Simulation summary

crystal, system, theory, mean length of the Y atom's bonds to the host (in an adatom's place) [Å], mean length of the Y atom's bonds to the host (in the top atomic layer (a site that bears an adatom)) [Å], mean bond length of Y to its host neighbors at a threefold site in the outermost layer [Å], average bond length between Y in the third atomic layer and its host neighbors [Å]
clean InN(0001)-(2×2) with In adatoms, "neutral Y atom on In's site, 1.30 nm² simulation cell", r²SCAN+rVV10, 2.68, 2.48, 2.22, 2.22